Relaxed structures from a DFT study of an O dangling bond (backed by one Si) near the interface of SiO2 on Si(001) (model 3)

They can include metastable forms and reference structures, such as a clean host or a free molecule. Learned potentials proposed many of the starting structures, and made any amorphous part.

A reaction's end (H6O69Si133), relaxed in r2SCAN:
208
Lattice="10.8886 0 0 0 10.8886 0 0.5359 0.1607 30.0152" pbc="T T T"
O 2.809 8.205 0.146
O 8.307 2.717 0.26
Si 4.391 4.106 0.618
Si 1.654 7.111 0.597
Si 3.932 9.325 0.617
Si 1.284 1.31 0.717
Si 9.139 9.116 0.734
Si 7.239 1.573 0.786
Si 7.449 7.392 0.765
Si 9.405 3.794 0.861
Si 2.814 5.416 1.837
Si 5.572 8.22 1.941
Si 2.83 0.05 1.962
Si 8.301 5.537 1.988
Si 0.086 8.217 1.962
Si 5.662 2.782 2.059
Si 8.297 10.852 2.099
Si 10.923 2.631 2.18
Si 4.221 1.394 3.333
Si 1.484 4.098 3.32
Si 4.215 6.769 3.257
Si 1.452 9.579 3.339
Si 6.965 4.175 3.409
Si 9.71 6.804 3.38
Si 6.837 9.573 3.411
Si 9.625 1.275 3.523
Si 2.847 8.162 4.631
Si 2.849 2.748 4.694
Si 0.159 5.444 4.737
Si 5.544 5.48 4.73
Si 8.275 8.177 4.696
Si 5.528 0.05 4.767
Si 8.284 2.747 4.761
Si 0.142 10.854 4.817
Si 1.498 1.384 6.094
Si 6.91 1.401 6.114
Si 4.2 4.103 6.082
Si 9.676 4.085 6.099
Si 1.516 6.825 6.066
Si 6.924 6.832 6.085
Si 4.169 9.524 6.062
Si 9.627 9.505 6.114
Si 8.292 5.449 7.431
Si 5.553 8.194 7.439
Si 11.014 8.152 7.439
Si 2.834 10.892 7.442
Si 0.133 2.724 7.467
Si 5.556 2.756 7.459
Si 2.854 5.467 7.451
Si 8.281 10.907 7.455
Si 4.195 1.379 8.788
Si 9.647 1.368 8.833
Si 1.499 4.089 8.81
Si 6.939 4.101 8.815
Si 4.215 6.827 8.825
Si 9.662 6.791 8.797
Si 1.467 9.531 8.803
Si 6.905 9.556 8.811
Si 8.281 8.158 10.122
Si 2.865 2.733 10.172
Si 8.283 2.738 10.195
Si 11.019 5.43 10.161
Si 5.59 5.461 10.177
Si 2.834 8.191 10.177
Si 5.541 10.937 10.16
Si 11.011 10.882 10.181
Si 1.51 1.359 11.521
Si 4.239 4.093 11.54
Si 1.494 6.778 11.52
Si 6.957 6.819 11.536
Si 9.617 9.499 11.497
Si 4.184 9.592 11.527
Si 6.873 1.402 11.55
Si 9.67 4.092 11.551
Si 10.953 8.092 12.836
Si 5.574 8.226 12.819
Si 8.211 10.847 12.816
Si 11.052 2.711 12.867
Si 2.901 5.456 12.894
Si 8.316 5.457 12.925
Si 5.558 2.778 12.989
Si 2.844 10.929 12.952
Si 9.596 1.314 14.08
Si 1.424 9.44 14.134
Si 1.557 4.059 14.231
Si 4.275 6.895 14.208
Si 6.965 4.16 14.349
Si 9.658 6.793 14.337
Si 6.883 9.527 14.261
Si 4.198 1.413 14.384
Si 10.879 10.75 15.402
Si 8.374 2.677 15.541
Si 2.81 8.18 15.525
Si 11.096 5.391 15.598
Si 8.256 8.193 15.65
Si 5.759 5.76 15.653
Si 5.578 10.906 15.681
Si 3.043 2.979 15.758
O 1.059 0.873 16.129
Si 10.107 3.645 16.794
Si 7.262 1.151 16.933
Si 4.213 4.633 16.868
Si 1.786 6.566 16.893
Si 4 9.636 16.895
Si 9.396 9.753 16.918
Si 0.825 2.011 17.257
O 2.338 2.612 17.252
Si 6.905 7.126 17.257
O 3.008 5.611 17.43
O 8.344 10.909 17.447
H 3.092 10.566 17.625
O 5.004 4.006 18.145
O 6.741 1.991 18.234
H 9.706 4.022 18.161
O 1.068 7.211 18.204
O 9.983 8.995 18.253
Si 5.368 8.524 18.383
O 0.332 1.241 18.592
Si 6.298 3.401 18.89
O 7.544 4.449 18.912
O 9.551 6.425 18.936
Si 10.608 7.665 18.956
Si 7.975 6.015 19.131
O 5.997 9.783 19.256
O 4.736 7.494 19.507
Si 10.902 1.193 20.169
O 5.829 3.119 20.393
O 9.303 1.098 20.487
O 11.028 8.08 20.462
O 7.723 6.315 20.723
Si 5.64 10.354 20.738
O 4.685 0.763 20.758
O 0.616 2.539 20.808
O 0.689 10.722 20.754
O 3.247 2.898 21.018
Si 4.522 7.625 21.114
Si 4.725 2.309 21.243
Si 10.934 9.385 21.412
O 7.026 10.805 21.419
O 1.548 4.864 21.519
O 3.005 7.178 21.451
O 4.857 9.165 21.525
Si 8.586 0.19 21.637
Si 1.8 3.252 21.642
O 9.356 9.657 21.686
O 5.507 6.664 21.95
Si 6.999 6.099 22.166
Si 2.338 6.008 22.354
O 6.979 4.541 22.63
O 5.239 2.482 22.77
O 0.809 9.117 22.802
O 8.77 0.95 23.046
O 3.528 5.226 23.11
O 1.826 2.689 23.157
O 7.687 6.953 23.362
O 1.383 6.657 23.478
Si 6.214 3.479 23.6
H 1.078 2.758 23.754
Si 0.672 8.016 23.975
O 10.02 7.684 24.227
O 7.246 2.56 24.441
Si 8.122 1.205 24.498
O 5.352 4.319 24.679
Si 3.958 5.127 24.653
Si 8.575 7.195 24.694
O 7.228 10.803 24.934
O 4.156 6.614 25.255
O 1.317 8.581 25.326
O 2.771 4.352 25.407
O 9.371 1.443 25.501
O 8.705 5.791 25.512
O 7.978 8.356 25.666
O 5.465 8.865 25.754
H 2.823 10.554 25.829
Si 6.922 9.559 25.938
O 0.777 2.724 26.085
Si 4.581 7.662 26.407
Si 2.15 9.404 26.44
Si 10.195 2.245 26.629
Si 2.058 3.584 26.611
O 9.379 3.604 26.987
Si 8.978 5.182 26.989
O 3.262 8.364 27.04
O 3.135 2.595 27.3
O 5.312 4.137 27.416
O 6.982 10.186 27.439
O 5.423 6.821 27.521
O 1.133 9.947 27.582
O 5.39 1.43 27.727
O 1.614 4.707 27.675
O 10.201 6.03 27.663
O 7.622 5.348 27.846
O 10.419 1.204 27.855
Si 4.579 2.803 27.995
Si 6.034 5.432 28.097
Si 6.169 0.223 28.491
Si 0.566 5.531 28.573
Si 11.051 10.772 28.576
O 9.92 9.767 29.175
O 1.373 6.741 29.279
H 7.697 7.302 29.349
O 5.107 10.177 29.286
O 7.208 0.93 29.499
O 4.416 3.098 29.585
H 2.33 2.415 29.733
O 10.856 4.503 29.652
O 5.76 5.35 29.701
O 0.964 0.346 29.897

A reaction's end (H6O69Si133), relaxed in r2SCAN:
208
Lattice="10.8886 0 0 0 10.8886 0 0.5359 0.1607 30.0152" pbc="T T T"
O 2.812 8.201 0.149
O 8.304 2.714 0.264
Si 4.401 4.108 0.603
Si 1.657 7.107 0.596
Si 3.936 9.321 0.616
Si 1.29 1.294 0.7
Si 9.145 9.106 0.746
Si 7.244 1.566 0.793
Si 7.452 7.386 0.774
Si 9.405 3.791 0.859
Si 2.82 5.411 1.831
Si 5.574 8.216 1.943
Si 2.832 0.045 1.961
Si 8.303 5.529 1.994
Si 0.092 8.209 1.97
Si 5.663 2.781 2.055
Si 8.303 10.848 2.105
Si 0.039 2.619 2.167
Si 4.222 1.392 3.329
Si 1.486 4.09 3.311
Si 4.215 6.764 3.256
Si 1.456 9.576 3.341
Si 6.964 4.169 3.411
Si 9.712 6.798 3.384
Si 6.839 9.57 3.412
Si 9.631 1.273 3.522
Si 2.849 8.158 4.631
Si 2.849 2.744 4.691
Si 0.162 5.435 4.734
Si 5.544 5.476 4.73
Si 8.276 8.173 4.697
Si 5.529 0.047 4.765
Si 8.286 2.743 4.76
Si 0.144 10.851 4.817
Si 1.499 1.381 6.093
Si 6.91 1.397 6.114
Si 4.199 4.099 6.081
Si 9.677 4.081 6.099
Si 1.516 6.82 6.065
Si 6.924 6.828 6.085
Si 4.17 9.521 6.062
Si 9.627 9.502 6.114
Si 8.292 5.446 7.43
Si 11.014 8.148 7.438
Si 5.553 8.191 7.439
Si 2.834 10.888 7.441
Si 0.133 2.72 7.467
Si 5.555 2.753 7.457
Si 2.854 5.462 7.452
Si 8.281 10.903 7.455
Si 4.193 1.377 8.787
Si 9.646 1.365 8.833
Si 1.497 4.085 8.81
Si 6.937 4.099 8.814
Si 4.214 6.824 8.825
Si 9.66 6.789 8.796
Si 1.466 9.528 8.802
Si 6.904 9.553 8.811
Si 8.278 8.155 10.123
Si 2.863 2.73 10.173
Si 8.281 2.735 10.194
Si 11.016 5.427 10.159
Si 5.588 5.459 10.177
Si 2.833 8.188 10.176
Si 5.538 10.934 10.158
Si 11.009 10.879 10.181
Si 1.508 1.356 11.523
Si 6.869 1.401 11.547
Si 4.237 4.092 11.54
Si 9.667 4.091 11.549
Si 1.492 6.775 11.517
Si 6.952 6.817 11.539
Si 9.615 9.498 11.495
Si 4.182 9.59 11.525
Si 10.95 8.087 12.831
Si 5.568 8.225 12.822
Si 8.204 10.845 12.812
Si 11.048 2.712 12.865
Si 2.898 5.455 12.894
Si 8.312 5.454 12.927
Si 5.556 2.776 12.989
Si 2.843 10.924 12.953
Si 9.585 1.318 14.072
Si 1.421 9.431 14.13
Si 1.554 4.058 14.231
Si 4.267 6.895 14.213
Si 9.655 6.793 14.335
Si 6.878 9.527 14.261
Si 4.197 1.411 14.384
Si 6.959 4.16 14.352
Si 10.877 10.756 15.379
Si 8.367 2.675 15.545
Si 2.802 8.179 15.537
Si 11.091 5.39 15.597
Si 8.257 8.197 15.646
Si 5.755 5.763 15.657
Si 5.577 10.908 15.684
Si 3.039 2.973 15.758
O 1.067 0.888 16.083
Si 10.106 3.641 16.792
Si 7.262 1.147 16.944
Si 4.212 4.624 16.869
Si 1.783 6.554 16.901
Si 3.995 9.64 16.895
Si 9.405 9.762 16.903
Si 0.819 1.999 17.236
O 2.332 2.606 17.254
Si 6.908 7.13 17.258
O 2.999 5.592 17.451
O 8.348 10.905 17.451
H 3.09 10.568 17.63
O 5.003 3.999 18.147
O 6.744 1.987 18.247
H 9.713 4.017 18.164
O 10.019 8.99 18.221
O 1.078 7.146 18.255
Si 5.376 8.539 18.376
O 11.192 1.188 18.538
Si 6.296 3.4 18.898
O 7.542 4.451 18.909
O 9.551 6.433 18.955
Si 10.609 7.672 18.958
Si 7.971 6.016 19.136
O 6.005 9.807 19.234
O 4.753 7.519 19.518
Si 10.941 1.22 20.132
H 1.706 5.225 20.348
O 5.82 3.135 20.401
O 9.354 1.171 20.504
O 11.038 8.104 20.457
O 0.729 2.583 20.648
O 4.685 0.774 20.749
O 7.721 6.311 20.727
Si 5.678 10.394 20.717
O 0.719 10.75 20.74
O 3.256 2.91 21.085
Si 4.582 7.667 21.127
Si 4.733 2.312 21.266
O 1.673 4.989 21.288
Si 10.945 9.423 21.4
O 7.063 10.885 21.355
O 3.044 7.268 21.476
O 4.951 9.19 21.539
Si 8.616 0.251 21.631
Si 1.785 3.167 21.741
O 9.369 9.705 21.651
O 5.513 6.653 21.954
Si 7.009 6.087 22.176
Si 2.385 6.102 22.373
O 6.99 4.531 22.634
O 5.282 2.453 22.781
O 0.805 9.142 22.795
O 8.761 0.967 23.058
O 3.503 5.246 23.106
O 1.496 3.095 23.23
O 1.31 6.66 23.401
O 7.689 6.953 23.363
Si 6.232 3.47 23.616
Si 0.647 8.036 23.96
O 10 7.719 24.227
Si 8.133 1.21 24.52
O 7.257 2.57 24.478
O 5.341 4.324 24.656
Si 3.949 5.132 24.658
Si 8.568 7.195 24.702
O 7.228 10.804 24.935
O 4.172 6.637 25.214
O 1.344 8.548 25.301
O 9.37 1.414 25.532
O 2.783 4.398 25.451
O 8.713 5.79 25.507
O 7.961 8.348 25.672
O 5.457 8.882 25.759
H 2.816 10.542 25.823
Si 6.921 9.565 25.941
O 0.788 2.698 26.185
Si 4.582 7.664 26.395
Si 2.146 9.39 26.431
Si 10.198 2.232 26.647
Si 2.068 3.574 26.617
O 9.36 3.588 26.989
Si 8.995 5.17 26.981
O 3.257 8.35 27.035
O 3.177 2.591 27.274
O 5.363 4.125 27.406
O 6.995 10.175 27.448
O 5.424 6.81 27.5
O 10.237 6.009 27.634
O 1.106 9.924 27.556
O 5.42 1.426 27.729
O 1.663 4.689 27.718
O 7.647 5.376 27.848
O 10.38 1.181 27.882
Si 4.608 2.801 27.98
Si 6.056 5.434 28.087
Si 6.181 0.214 28.496
Si 0.587 5.518 28.569
Si 11.043 10.753 28.57
O 9.927 9.741 29.187
O 1.37 6.743 29.283
O 5.11 10.171 29.286
H 7.705 7.303 29.357
O 7.216 0.907 29.517
O 4.43 3.102 29.57
H 2.344 2.402 29.723
O 10.847 4.511 29.653
O 5.769 5.356 29.691
O 0.988 0.319 29.879

A reaction's end (H6O69Si133), relaxed in r2SCAN:
208
Lattice="10.8886 0 0 0 10.8886 0 0.5359 0.1607 30.0152" pbc="T T T"
O 2.814 8.19 0.148
O 8.321 2.704 0.241
Si 4.401 4.106 0.631
Si 1.659 7.099 0.602
Si 3.934 9.313 0.622
Si 1.289 1.285 0.714
Si 9.143 9.098 0.743
Si 7.25 1.561 0.769
Si 9.435 3.773 0.828
Si 7.454 7.377 0.766
Si 2.82 5.409 1.846
Si 5.579 8.208 1.94
Si 2.834 0.034 1.967
Si 8.326 5.518 1.965
Si 0.094 8.206 1.967
Si 5.678 2.77 2.054
Si 8.301 10.844 2.094
Si 0.045 2.617 2.173
Si 4.23 1.385 3.328
Si 1.49 4.085 3.32
Si 4.223 6.762 3.26
Si 1.459 9.567 3.345
Si 6.986 4.163 3.397
Si 9.717 6.789 3.376
Si 6.842 9.565 3.408
Si 9.632 1.266 3.517
Si 2.854 8.153 4.635
Si 2.858 2.738 4.692
Si 0.165 5.432 4.737
Si 5.56 5.468 4.721
Si 8.281 8.166 4.69
Si 5.534 0.04 4.765
Si 8.294 2.737 4.759
Si 0.147 10.846 4.815
Si 1.505 1.375 6.092
Si 6.917 1.392 6.112
Si 4.211 4.094 6.076
Si 9.683 4.075 6.1
Si 1.522 6.815 6.067
Si 6.931 6.823 6.082
Si 4.176 9.517 6.063
Si 9.632 9.495 6.111
Si 8.299 5.442 7.43
Si 2.864 5.457 7.449
Si 0.132 8.144 7.438
Si 5.56 8.185 7.438
Si 2.84 10.884 7.442
Si 0.141 2.715 7.466
Si 5.563 2.748 7.457
Si 8.287 10.898 7.453
Si 4.2 1.372 8.786
Si 9.653 1.36 8.831
Si 1.507 4.081 8.809
Si 6.945 4.095 8.814
Si 4.221 6.819 8.824
Si 9.668 6.784 8.796
Si 1.473 9.524 8.802
Si 6.911 9.549 8.81
Si 8.287 8.152 10.121
Si 2.871 2.726 10.172
Si 8.289 2.731 10.194
Si 11.025 5.423 10.159
Si 5.595 5.455 10.177
Si 2.84 8.184 10.176
Si 5.545 10.93 10.158
Si 11.016 10.876 10.181
Si 1.515 1.354 11.522
Si 6.876 1.397 11.548
Si 4.244 4.088 11.54
Si 1.499 6.771 11.519
Si 6.962 6.814 11.536
Si 9.622 9.494 11.495
Si 4.189 9.587 11.526
Si 9.676 4.087 11.55
Si 10.957 8.086 12.833
Si 5.578 8.221 12.82
Si 8.212 10.842 12.812
Si 11.057 2.707 12.868
Si 2.906 5.45 12.895
Si 8.321 5.453 12.925
Si 5.563 2.773 12.99
Si 2.849 10.924 12.953
Si 9.594 1.311 14.074
Si 1.428 9.433 14.131
Si 1.562 4.055 14.234
Si 4.279 6.89 14.209
Si 9.662 6.791 14.336
Si 6.886 9.524 14.261
Si 4.202 1.41 14.386
Si 6.968 4.159 14.35
Si 10.883 10.749 15.391
Si 8.377 2.675 15.54
Si 2.812 8.174 15.525
Si 11.1 5.39 15.599
Si 8.263 8.195 15.648
Si 5.763 5.759 15.657
Si 5.58 10.902 15.683
Si 3.047 2.974 15.765
O 1.067 0.886 16.094
Si 10.111 3.644 16.792
Si 7.264 1.15 16.935
Si 4.217 4.63 16.875
Si 1.789 6.563 16.898
Si 3.999 9.631 16.895
Si 9.404 9.759 16.916
Si 0.823 2.003 17.242
O 2.338 2.603 17.257
Si 6.911 7.133 17.259
O 3.012 5.609 17.435
O 8.346 10.908 17.447
H 3.091 10.563 17.621
O 6.746 1.993 18.235
O 5.009 4.006 18.154
H 9.711 4.019 18.161
O 1.073 7.211 18.21
O 9.989 8.996 18.248
Si 5.376 8.536 18.387
O 11.194 1.199 18.549
Si 6.307 3.404 18.893
O 7.552 4.453 18.909
O 9.556 6.434 18.952
Si 10.614 7.673 18.961
Si 7.979 6.02 19.132
O 5.989 9.816 19.243
O 4.768 7.512 19.531
Si 10.916 1.218 20.137
O 5.844 3.124 20.4
O 9.326 1.157 20.5
O 11.038 8.108 20.461
O 0.665 2.586 20.68
O 7.712 6.317 20.722
Si 5.652 10.394 20.726
O 0.699 10.756 20.75
O 4.668 0.784 20.761
O 3.254 2.947 21.022
Si 4.559 7.66 21.137
Si 4.719 2.332 21.241
O 1.589 4.952 21.403
Si 10.934 9.421 21.402
O 7.038 10.877 21.378
O 3.033 7.254 21.484
O 4.916 9.194 21.541
Si 8.596 0.237 21.631
Si 1.779 3.333 21.572
O 9.354 9.696 21.658
O 5.512 6.673 21.982
Si 7.008 6.101 22.172
Si 2.33 6.061 22.319
O 6.983 4.542 22.636
O 5.214 2.505 22.777
O 0.793 9.154 22.801
O 8.752 0.959 23.061
O 1.516 2.817 23.078
O 3.476 5.235 23.112
O 1.346 6.678 23.436
O 7.714 6.952 23.358
Si 6.207 3.488 23.604
H 1.969 3.229 23.82
Si 0.668 8.044 23.965
O 10.022 7.725 24.262
Si 8.094 1.198 24.508
O 7.214 2.556 24.456
O 5.34 4.351 24.667
Si 3.921 5.11 24.651
Si 8.581 7.202 24.702
O 7.187 10.791 24.919
O 2.746 4.199 25.312
O 4.044 6.565 25.33
O 1.357 8.589 25.303
O 9.32 1.419 25.539
O 8.716 5.797 25.515
O 7.953 8.35 25.667
O 5.437 8.819 25.722
H 2.826 10.579 25.849
Si 6.884 9.544 25.92
O 0.758 2.682 26.163
Si 4.544 7.651 26.425
Si 2.146 9.423 26.441
Si 2.038 3.558 26.615
Si 10.158 2.226 26.652
O 9.356 3.6 26.992
Si 8.97 5.179 26.992
O 3.252 8.391 27.067
O 3.123 2.606 27.335
O 5.296 4.141 27.42
O 6.934 10.169 27.422
O 5.404 6.823 27.532
O 1.639 4.775 27.592
O 1.101 9.956 27.56
O 5.38 1.434 27.734
O 10.188 6.022 27.684
O 7.608 5.354 27.837
O 10.359 1.187 27.888
Si 4.575 2.807 28.012
Si 6.024 5.435 28.101
Si 6.156 0.218 28.488
Si 0.58 5.523 28.554
Si 11.027 10.761 28.58
O 9.917 9.736 29.181
O 1.374 6.724 29.288
H 7.703 7.301 29.347
O 5.098 10.18 29.295
O 7.215 0.915 29.483
O 4.421 3.099 29.6
O 10.908 4.444 29.609
H 2.343 2.384 29.731
O 5.762 5.35 29.706
O 0.959 0.328 29.894

A reaction's end (H6O69Si133), relaxed in r2SCAN:
208
Lattice="10.8886 0 0 0 10.8886 0 0.5359 0.1607 30.0152" pbc="T T T"
O 2.811 8.191 0.139
O 8.317 2.703 0.245
Si 4.399 4.109 0.593
Si 1.654 7.099 0.591
Si 3.936 9.308 0.617
Si 1.298 1.286 0.714
Si 9.147 9.097 0.736
Si 7.251 1.559 0.777
Si 9.425 3.778 0.833
Si 7.453 7.378 0.762
Si 2.819 5.405 1.828
Si 5.577 8.206 1.94
Si 2.84 0.034 1.965
Si 5.67 2.779 2.039
Si 8.318 5.52 1.971
Si 0.092 8.203 1.964
Si 8.304 10.84 2.095
Si 0.045 2.619 2.167
Si 4.23 1.391 3.323
Si 1.488 4.087 3.313
Si 4.217 6.757 3.253
Si 1.457 9.568 3.34
Si 6.974 4.164 3.396
Si 9.713 6.791 3.376
Si 6.84 9.564 3.406
Si 9.632 1.266 3.514
Si 2.848 8.15 4.63
Si 2.852 2.738 4.688
Si 0.161 5.431 4.734
Si 5.55 5.467 4.722
Si 8.276 8.166 4.691
Si 5.531 0.043 4.761
Si 8.287 2.736 4.754
Si 0.143 10.845 4.813
Si 1.498 1.375 6.09
Si 6.91 1.393 6.111
Si 4.201 4.094 6.077
Si 9.674 4.075 6.096
Si 1.514 6.815 6.065
Si 6.922 6.823 6.081
Si 4.169 9.518 6.058
Si 9.625 9.496 6.111
Si 8.288 5.44 7.428
Si 2.852 5.456 7.449
Si 11.01 8.143 7.438
Si 5.549 8.185 7.436
Si 2.83 10.882 7.439
Si 5.553 2.747 7.457
Si 11.019 2.714 7.465
Si 8.278 10.898 7.454
Si 4.186 1.371 8.786
Si 9.641 1.36 8.833
Si 1.493 4.08 8.809
Si 6.932 4.095 8.815
Si 4.209 6.82 8.825
Si 9.655 6.783 8.796
Si 1.461 9.524 8.803
Si 6.898 9.549 8.81
Si 8.271 8.15 10.122
Si 2.855 2.724 10.174
Si 8.275 2.731 10.195
Si 11.009 5.42 10.161
Si 5.58 5.454 10.18
Si 2.826 8.183 10.178
Si 5.53 10.929 10.158
Si 11.002 10.874 10.183
Si 1.496 1.354 11.526
Si 6.858 1.399 11.548
Si 4.227 4.086 11.543
Si 1.482 6.77 11.52
Si 6.945 6.814 11.541
Si 9.603 9.492 11.497
Si 4.172 9.587 11.529
Si 9.658 4.087 11.555
Si 10.936 8.081 12.834
Si 5.561 8.222 12.825
Si 8.189 10.841 12.812
Si 11.034 2.704 12.875
Si 2.885 5.446 12.897
Si 8.303 5.452 12.932
Si 5.548 2.774 12.994
Si 2.83 10.923 12.956
Si 9.563 1.309 14.08
Si 1.403 9.431 14.129
Si 1.538 4.054 14.241
Si 4.258 6.888 14.209
Si 9.643 6.79 14.345
Si 6.865 9.528 14.268
Si 4.185 1.411 14.388
Si 6.951 4.159 14.36
Si 10.86 10.751 15.391
Si 2.784 8.168 15.518
Si 8.353 2.671 15.557
Si 11.074 5.382 15.612
Si 5.742 5.764 15.665
Si 8.25 8.206 15.655
Si 5.557 10.904 15.694
Si 3.028 2.972 15.765
O 1.054 0.906 16.052
Si 10.093 3.631 16.812
Si 4.191 4.632 16.876
Si 1.764 6.562 16.9
Si 3.962 9.627 16.887
Si 9.387 9.769 16.933
Si 7.236 1.153 16.96
Si 0.813 1.987 17.238
O 2.327 2.59 17.258
Si 6.887 7.149 17.264
O 2.991 5.614 17.439
O 8.319 10.908 17.469
H 3.05 10.558 17.611
O 4.973 4.004 18.16
H 9.681 4 18.179
O 1.056 7.221 18.213
O 6.716 1.994 18.267
O 9.961 8.993 18.264
Si 5.343 8.556 18.389
O 11.186 1.126 18.51
Si 6.261 3.406 18.915
O 7.505 4.46 18.94
O 9.537 6.416 18.921
Si 10.587 7.661 18.959
Si 7.958 6.024 19.125
O 5.906 9.867 19.233
O 4.775 7.524 19.551
Si 11.014 1.187 20.118
O 5.772 3.141 20.419
O 9.431 1.206 20.537
O 0.932 2.504 20.543
O 10.988 8.066 20.475
O 7.725 6.352 20.719
Si 5.653 10.422 20.739
O 0.74 10.689 20.715
O 4.631 0.795 20.861
Si 4.596 7.66 21.158
O 7.077 10.933 21.283
Si 4.766 2.325 21.377
O 1.592 4.943 21.364
Si 10.932 9.397 21.4
O 3.352 3.105 21.528
O 3.068 7.246 21.514
Si 8.629 0.287 21.617
O 4.987 9.185 21.572
O 9.368 9.733 21.678
Si 1.647 3.291 21.779
O 5.523 6.629 21.989
Si 7.048 6.116 22.176
Si 2.276 6.062 22.267
H 3.605 4.245 22.515
O 7.082 4.557 22.647
O 5.476 2.416 22.834
O 0.803 9.097 22.786
O 8.714 1.008 23.047
O 3.51 5.139 23.048
O 1.242 2.979 23.22
O 7.718 6.992 23.36
O 1.459 6.665 23.499
Si 6.371 3.49 23.649
Si 0.699 8.019 23.979
O 10.066 7.63 24.245
Si 8.169 1.22 24.539
O 7.367 2.636 24.579
O 5.395 4.354 24.618
Si 3.993 5.114 24.677
Si 8.602 7.194 24.704
O 7.228 10.835 24.946
O 4.15 6.642 25.136
O 1.344 8.61 25.313
O 2.828 4.333 25.403
O 9.426 1.352 25.535
O 8.675 5.786 25.514
O 8.025 8.383 25.652
O 5.5 8.849 25.697
Si 6.946 9.567 25.922
H 2.859 10.571 25.854
O 0.806 2.69 26.182
Si 4.602 7.657 26.338
Si 2.178 9.415 26.441
Si 10.222 2.21 26.643
Si 2.081 3.563 26.603
O 9.367 3.563 26.961
Si 8.992 5.144 26.972
O 3.293 8.345 26.996
O 3.176 2.582 27.278
O 5.362 4.098 27.38
O 5.438 6.766 27.412
O 6.982 10.148 27.44
O 10.233 5.986 27.623
O 1.163 9.932 27.593
O 5.415 1.403 27.722
O 1.686 4.725 27.655
O 10.413 1.179 27.893
O 7.65 5.33 27.856
Si 4.611 2.78 27.979
Si 6.056 5.408 28.06
Si 6.182 0.196 28.493
Si 0.598 5.506 28.546
Si 11.064 10.748 28.587
O 9.94 9.727 29.175
O 1.368 6.729 29.276
H 7.697 7.297 29.345
O 5.112 10.159 29.287
O 7.223 0.9 29.498
O 4.437 3.093 29.563
O 10.881 4.466 29.615
H 2.35 2.377 29.718
O 5.737 5.363 29.657
O 0.975 0.309 29.915
